When Sn2Zn2Sr (No. 12) is calculated with r2SCAN, the bulk modulus is 52 GPa.